Calculated properties

Hf<sub>4</sub>AlSi (312) surface (I422) by r²SCAN+rVV10 → surface energy per unit area 2.4 J m-2
CuGa2AsTe2 (I-4m2), (100) surface by r²SCAN+rVV10 → surface energy per unit area 0.7 J m-2